Calculated properties

PET-OMAD-S (machine-learned potential) gives Ga3PAs2 (No. 119) a C44 of 50.24 GPa, a Poisson's ratio νH in the Hill approximation of 0.263, a Vickers hardness HV from an empirical formula of 5.837 GPa, a longitudinal sound speed in the polycrystalline material of 4.925 km/s, a polycrystalline transverse sound velocity of 2.794 km/s and a Debye temperature (elastic) of 331.1 K.

SevenNet-l3i5 (machine-learned potential) predicts that CuZn5O6 (No. 156) has a C44 of 24.50 GPa.

MS2 gives rock-salt TaC (Fm-3m) a C44 of 182.0 GPa, a Poisson's ratio νH in the Hill approximation of 0.233, a longitudinal sound speed in the polycrystalline material of 6.678 km/s, a polycrystalline transverse sound velocity of 3.941 km/s and a Debye temperature (elastic) of 584.7 K. Experiment gives it a C44 of 153 GPa (B1, single crystal, ultrasonics), a Poisson's ratio of 0.24 (298 K) and a Debye temperature of 616 K (calorimetric, per gram-atom basis, average or preferred value, low-temperature heat capacity).

PET-OMat-S (machine-learned potential) predicts that K2ZrWO6 (No. 123) has a C44 of 74.56 GPa, a Poisson's ratio νH in the Hill approximation of 0.232, a longitudinal sound speed in the polycrystalline material of 7.083 km/s, a polycrystalline transverse sound velocity of 4.184 km/s and a Debye temperature (elastic) of 576.0 K.

MEAM (force field) gives MnFeCo6 (P4/mmm) a C44 of 103.1 GPa, a Poisson's ratio νH in the Hill approximation of 0.329, a longitudinal sound speed in the polycrystalline material of 5.950 km/s, a polycrystalline transverse sound velocity of 3.006 km/s and a Debye temperature (elastic) of 447.9 K.

MACE-MPA-0+D3(BJ) (machine-learned potential) gives BaLaGaO4 (I4mm) a C44 of 52.89 GPa, a Poisson's ratio νH in the Hill approximation of 0.306, a longitudinal sound speed in the polycrystalline material of 5.548 km/s, a polycrystalline transverse sound velocity of 2.935 km/s and a Debye temperature (elastic) of 403.0 K.

MACE-MPA-0 (machine-learned potential) gives B3PAsSb (No. 156) a C44 of 56.47 GPa, a Poisson's ratio νH in the Hill approximation of 0.308, a Vickers hardness HV from an empirical formula of 9.608 GPa, a longitudinal sound speed in the polycrystalline material of 6.841 km/s, a polycrystalline transverse sound velocity of 3.600 km/s and a Debye temperature (elastic) of 489.7 K.

MACE-MPA-0 (machine-learned potential) gives Fe2PtPd (No. 123) a C44 of 99.74 GPa, a Poisson's ratio νH in the Hill approximation of 0.310, a longitudinal sound speed in the polycrystalline material of 4.832 km/s, a polycrystalline transverse sound velocity of 2.536 km/s and a Debye temperature (elastic) of 349.9 K.

PET-OMat-S (machine-learned potential) gives FePtNi3 (I4mm) a C44 of 108.9 GPa.

PET-MAD-S 1.6 (machine-learned potential) predicts that LuIn2Ga (P4/mmm) has a C44 of 35.81 GPa, a Poisson's ratio νH in the Hill approximation of 0.271, a longitudinal sound speed in the polycrystalline material of 3.457 km/s, a polycrystalline transverse sound velocity of 1.939 km/s and a Debye temperature (elastic) of 230.2 K.

PET-MAD-S 1.6 (machine-learned potential) gives Pb2GeSTe2 (No. 156) a C44 of 18.00 GPa, a Poisson's ratio νH in the Hill approximation of 0.271, a longitudinal sound speed in the polycrystalline material of 2.703 km/s, a polycrystalline transverse sound velocity of 1.514 km/s and a Debye temperature (elastic) of 161.0 K.

PET-OMat-S (machine-learned potential) predicts that InGa2N2Sb (No. 119) has a C44 of 20.67 GPa, a Poisson's ratio νH in the Hill approximation of 0.401, a longitudinal sound speed in the polycrystalline material of 4.159 km/s, a polycrystalline transverse sound velocity of 1.692 km/s and a Debye temperature (elastic) of 215.8 K.